Task: estimate the r2SCAN result for an O-vacancy defect with NH added, near the a-HfO$_2$/a-In$_2$O$_3$ heterointerface (0.0 Å into the amorphous HfO2 from interface 1) (remark: one site in one model; one charge is only metastable; the glass itself may hold the carrier; the passivant doesn't stay bonded at the defect; the defect moves or rebonds away from this site; a nearby site is lower; a lower state of another sort isn't counted; includes a wider rearrangement of the stack; its depth differs with its charge; the same calculation in HSE06 missed its lab check).
Answer: transition level above valence band of amorphous In2O3 (+5/+4) 1.25 eV